r²SCAN+rVV10//rev-vdW-DF2 predicts that the surface reaction SiF3_ads → SiF2_ads + F_ads on single-crystal Mo(111) (remark: the same calculation in rev-vdW-DF2 missed its lab check) has a reaction barrier measured from the adsorbed reactant of 0.62 eV. r2SCAN gives an O atom (bonded to 1 In and 3 Zn; 3.43 Å from the defect) at an O vacancy (charge 0; the missing O was bonded to 3 In and 1 Zn; nearest metals Zn at 1.6 Å, In at 1.6 Å, In at 2.3 Å, In at 2.5 Å and Ga at 3.6 Å) in non-crystalline InGaZnO4 (remark: not checked against measurements; a learned potential made the glass; with the core hole its sign may differ) an initial-state contribution to the O 1s binding energy shift from the average over O atoms in the defect-free film of -0.13 eV and an initial-state O 1s core-level binding energy shift relative to the same atom in the defect-free structure of -0.02 eV. r²SCAN+rVV10 gives a free-standing (111) film of 8 cation layers cut from cubic P-43m HfO2 (bare, held to its symmetry) (remark: this method missed its lab check; keeps its phase only while its symmetry is held) an interlayer relaxation between cation layers 1 and 2 relative to the bulk (numbered from the surface with the higher vacuum level) of -1.7 %, an interlayer relaxation between cation layers 2 and 3 relative to the bulk (numbered from the surface with the higher vacuum level) of 0.0 %, an interlayer relaxation between cation layers 3 and 4 relative to the bulk (numbered from the surface with the higher vacuum level) of -0.1 %, an interlayer relaxation between cation layers 4 and 5 relative to the bulk (numbered from the surface with the higher vacuum level) of -0.1 %, an interlayer relaxation between cation layers 5 and 6 relative to the bulk (numbered from the surface with the higher vacuum level) of -0.1 % and an interlayer relaxation between cation layers 6 and 7 relative to the bulk (numbered from the surface with the higher vacuum level) of 0.0 %. r²SCAN+rVV10 predicts that the reaction LaBr* + F* + SiBr4(g) → LaBr2* + SiFBr3(g) at a top La atom (originally bonded to 9 F) on (0001) facet of LaF3 (cell area 1.33 nm²) (remark: not checked against measurements) has an energy of reaction for ligand uptake of -0.76 eV. scalar-relativistic Hartree-Fock gives an isolated pair of neutral Ar and Pb atoms (lowest electronic state found, relative to the separate atoms) (remark: not checked against measurements; lacks spin-orbit coupling, which matters here) a V(r = 1 Å) of 186.0 eV, a V(r = 1.1 Å) of 126.8 eV, a V(r = 1.2 Å) of 87.86 eV, a V(r = 1.3 Å) of 61.39 eV, a V(r = 1.4 Å) of 43.05 eV and a V(r = 1.5 Å) of 30.24 eV. CCSD(T)//PBE0-D3(BJ) predicts that the gas-phase reaction Ti(MeCp)(NMe2)3 → Ti(MeCp)H(NMe2)2 + MeN=CH2 (remark: not checked against measurements) has a reaction enthalpy ΔHr at T = 298 K of 171.1 kJ/mol. r²SCAN+rVV10 gives HfO2 in the tetragonal P42/nmc phase with 6.25% scandium and 6.25% tantalum substitution on the cation sublattice (stress-free, Hf28Sc2Ta2O64 SQS supercell, one configuration) (remark: this method missed its lab check) an energy above the polar orthorhombic phase (Pca2_1) of 76.5 meV per formula unit. ωB97M-V//ωB97X-D3(BJ) gives gas-phase elimination of atomic fluorine from PdF3⁺ yielding PdF2⁺ (remark: not checked against measurements; a ground state's spin is unsure) a D(0 K) of 0.85 eV.